Calculated properties

* Y₂NiRu (P4/mmm, #123): r2SCAN meta-GGA log moment slope with log volume 4.71, hydrostatic bulk modulus 101 GPa
* Ca2IrAu3Ga4 (P-4m2): r2SCAN meta-GGA states at the Fermi level 0.32 per eV per atom
* Y₂Zn₇Al (P-4m2, #115): r2SCAN meta-GGA interband ε2 (0.5 eV) 54, interband ε2 (0.75 eV) 41, interband ε2 (1 eV) 27, interband ε2 (1.25 eV) 23, interband ε2 (1.5 eV) 12, interband ε2 (2 eV) 11
* Rb₂NbI₅Br (I4mm, #107): r²SCAN+rVV10 hole mass (in the ab plane) 7.5 m_e
* NaAg₂ICl₈ (P2/m, #10): HSE06 hybrid DFT computed band gap 1.6 eV
* Cs2KZrCl6 (Fm-3m): r²SCAN+rVV10 net moment 0.1 μB per atom
* Cs₃PbU₃Se₈ (R-3m, #166): r²SCAN+rVV10 computed band gap 0.0 eV
* La₆SbP₃S₂ (C2/m, #12): r²SCAN+rVV10 mean Bader basin volume (La) 22.8 Å³, mean Bader basin volume (Sb) 40.1 Å³, mean Bader basin volume (P) 32.5 Å³, mean Bader basin volume (S) 30.9 Å³